Computed values

Formula & Space group & Case & Theory & Remark & Result \\
\hline
NaMg$_2$(SO$_3$)$_2$(OH)·H$_2$O & P-1, no. 2 & - & r2SCAN+rVV10 & - & c$_v$ at 298 K 0.936 kJ/(kg K) \\
CaIn$_2$P$_2$ & P6$_3$/mmc, no. 194 & - & r2SCAN & - & position of the strongest infrared absorption band 259 cm-1; integrated molar absorption coefficient of the strongest IR band 1935 km/mol; total IR intensity 3027 km/mol; maximum polar-mode LO frequency ω$_{LO}$ 328 cm-1 \\
NaSO$_2$ & P2/c, no. 13 & - & r2SCAN & has imaginary modes & frequency of the most unstable phonon mode -20 cm-1; largest phonon frequency in the Brillouin zone 1132 cm-1; maximum longitudinal phonon frequency at the Gamma point 1132 cm-1 \\
SiSe & Cmc21 & at 300 K & r2SCAN+rVV10 & - & phonon frequency below which 50% of the heat is carried for a grain size of 100 nm 97 cm-1; phonon frequency below which 90% of the heat is carried for a grain size of 100 nm 277 cm-1 \\